thallium cadmium chloride (Tl6CdCl8) in Fm-3m by r²SCAN+rVV10 -> conduction-band effective mass 0.34 m₀
CaSn2P2 in P63/mmc by r²SCAN+rVV10 -> conduction-band effective mass 0.32 m₀